Computed values

HSE run on monoclinic HfO2, Pd_Hf, spin state with total moment 1 μB for defect charge -1 and 0 μB for defect charge -2, metastable form of the defect at charge -1 (remark: the carrier changes its orbital on the way; such barriers missed their lab check, and real ones can be far lower) finished: Marcus capture barrier (electron capture at charge -1) = 1.06 eV
r²SCAN run on a-GaZnO (Ga:Zn = 5:1), Ga atom (bonded to 5 O; 3.81 Å from the defect) at interstitial H (charge +1; as a hydroxyl; nearest metals Ga at 2.5 Å, Ga at 2.5 Å, Zn at 2.5 Å, Zn at 2.5 Å and Ga at 2.6 Å) (remark: such values missed their lab check; a learned potential made the glass; includes a lasting rearrangement of the glass; the sign means little, as η is near 1) finished: quadrupole coupling C_Q of ⁷¹Ga = -9.3 MHz, field-gradient asymmetry η = 0.94
RPBE run on CsCl-type RhAl(110) / CsCl-type IrAl(110) junction, bottom-up, ≤ 0.3% lattice strain, aligned close-packed directions (remark: the same calculation in r2SCAN missed its lab check; an idealized interface) finished: work of adhesion (between the lower RhAl and the upper IrAl) = 3.39 J/m²
PBEsol on rescaled r2SCAN geometries run on AlNi (Pm-3m), free-standing (100) slab, 0.72 nm thick,, 5 atomic layers thick, Al-terminated top and bottom, current in the [010] direction at 300 K (remark: not checked against measurements; a slightly lower magnetic state may exist) finished: ballistic conductance per width (Fermi level shifted by -0.2 eV) = 9.22 G₀/nm, ballistic conductance per width (Fermi level shifted by -0.1 eV) = 10.3 G₀/nm, ballistic conductance per width (Fermi level shifted by +0.1 eV) = 12.5 G₀/nm, ballistic conductance per width (Fermi level shifted by +0.2 eV) = 12.7 G₀/nm